Computed values

At the DFT-PBEsol level, tetragonal Sr4Ir4AlCdSi2 in I4mm shows a ΔEf of -0.54 eV atom⁻¹.
According to DFT-r2SCAN, rhombohedral PdCuO2 in R-3m has a ΔEf of -0.53 eV atom⁻¹.
According to PET-OMat-S (machine-learned potential), tetragonal SrTi2Pt2 in I4/mmm has a polycrystalline shear modulus in the Voigt-Reuss-Hill approximation of 39.24 GPa, a VRH-averaged elastic modulus E of 103.8 GPa, a second-order elastic constant C11 of 154.8 GPa, a second-order elastic constant C12 of 76.23 GPa, a second-order elastic constant C13 of 71.81 GPa and a second-order elastic constant C33 of 131.7 GPa.
At the DFT-HSE06 level, rhombohedral MgSnCu3Ag in R3m (remark: without LO-TO splitting) shows a highest-frequency Γ mode without LO–TO splitting of 279 cm⁻¹.
At the DFT-r2SCAN level, hexagonal RbBaBi in P63/mmc shows a CBM effective mass of 0.14 mₑ.
At the rVV10 level, orthorhombic ordered Si0.75Ge0.25SSe in Imm2 (remark: doubtful) shows a directional harmonic mean hole mass ⟨1/mh*⟩⁻¹ of 1.059 mₑ.
At the DFT-r2SCAN level, Hf2AlSi2 in Immm (-0.8% biaxial strain in the (010) plane) shows a mean atomic volume of 16.4 Å3/atom.
At the AM05 level, orthorhombic Ti2V3 in Fmmm shows a N(E) within ~0.2 eV of EF of 1.732 states/eV per atom.
According to DD-r2SCANH, rhombohedral SnZrCl6 in R-3 (+0.8% axial strain in the [0001] direction) has a calculated lowest direct band-gap energy E_dir of 4.230 eV.
According to DFT-PBEsol, rhombohedral Li2Cd2PBi in R3m has a second-order elastic constant C33 of 89.29 GPa, a second-order elastic constant C44 of 24.43 GPa, an isotropic Poisson ratio (VRH) of 0.283, a vL (polycrystal) of 3.587 km/s, a shear sound speed (polycrystalline) of 1.974 km/s and a θD from elastic constants of 233.1 K.
At the DFT-PBEsol level, monoclinic Na3Mg2BiO6 in C2/m shows a calculated bandgap of 2.04 eV.
At the DFT-PBEsol level, TiSiC2 in P63mc (at 20 GPa) shows a lowest optical phonon frequency at Γ (imaginary shown as negative) of 110.1 cm⁻¹.
At the HISS+SOC level, tetragonal ordered Cs2Te0.5Se0.5 in P4/mmm (remark: doubtful) shows a directional harmonic mean hole mass ⟨1/mh*⟩⁻¹ of 2.179 mₑ.
At the optB86b-vdW level, triclinic Nb2MoO8 in P1 shows a CBM effective mass of 1.03 mₑ.
According to DFT-r2SCAN, TaAu in P4/mmm (on the lattice of TaPt) has a calculated bandgap of 0.00 eV.
At the DFT-PBEsol level, TiCoSi in P4/nmm (at 5 GPa) shows a calculated bandgap of 0.00 eV.